Simulation summary

With rVV10, we obtain for Au2Ca2CoNiP4 (C222, no. 21) a theoretical E_gap of 0.0 eV.
With MACE-MPA-0 (machine-learned potential), we obtain for InO3Sr (Pm-3m, no. 221) an ω_max(Γ) of the simulation cell of 675.8 cm⁻¹.